DFT results

the reaction RuO4* → RuO3* + O* on Ru(10-15) precovered with 8.9 CO per nm² (1.35 nm² cell) was studied in harmonic transition-state theory on optB88-vdW//rev-vdW-DF2 (remark: the same calculation in rev-vdW-DF2 missed its lab check on clean surfaces' barriers; the barrier may be too high, as the path starts above the reactants' lowest state; the layer rearranges into a higher form than its reference, and a lower one may exist; the search may have missed a lower arrangement of the layer; the saddle is mainly another motion than the bond's breaking; may be too fast, as any rise to the separated fragments isn't counted), where its log10 of the reaction probability per collision from the gas (300 °C, if the layer doesn't block it) equals 0.0.